Calculated properties

compound; space group; system; method; distance from the Ag atom to its nearest neighbour, P (charge -2) [Å]; displacement of the Ag atom from the lattice site (charge -2) [Å]
Al3GaP4; P-43m; Ag_Al center, ordered alloy; DFT-HSE06; 2.46; 0.01